DFT results

[LAK on r2SCAN geometries] amorphous InGaZnO4 (a-InGaZnO4), In atom (bonded to 5 O; to 6 O without the defect; 2.25 Å from the defect) at an O vacancy (charge +2; the missing O was bonded to 3 In and 1 Ga; nearest metals Ga at 2.1 Å, In at 2.3 Å, In at 2.4 Å, In at 2.5 Å and Zn at 3.1 Å) (remark: such values missed their lab check, which had only other elements; a learned potential made the glass; includes a lasting rearrangement of the glass): QCC C_Q for In-115 = -176 MHz